[PBE] LaRu3GeSi (P63/mmc) (remark: doubtful: it includes the strain energy of another functional's geometry): relative energy vs. P-6c2 ordering = 6.780 meV per atom